Calculated properties

crystal & space group & case & functional & result \\
\hline
tetragonal In2GeTe & I-42d & - & vdW-DF-cx & atomic volume 33.3 A^3/atom \\
LaAgPt2Tl2 & Cccm & - & AM05 & formation enthalpy -0.22 eV atom⁻¹ \\
V2In & I4/mmm & +1.5% uniaxial strain along [001] & r2SCAN+rVV10 & atomic volume 15.8 A^3/atom \\
tetragonal Ag3Cu & I4/mmm & fixed Pd3Cu cell & GGA-PBEsol & phonon-limited basal-plane resistivity at 300 K 1.511 μΩ·cm; c-axis electron-phonon resistivity at 300 K 1.412 μΩ·cm; electron-phonon coupling strength λ 0.106; conduction-electron mean free path at 300 K 54.62 nm \\